DFT results

wurtzite-derived N2SiZn, Mn_Zn, site fraction 1/8 by B3PW91 → theoretical largest gap near EF 4.321 eV, theoretical highest occupied to lowest unoccupied eigenvalue gap 4.321 eV, total magnetic moment per cell 5 μB, maximum site-projected spin moment 4.414 μB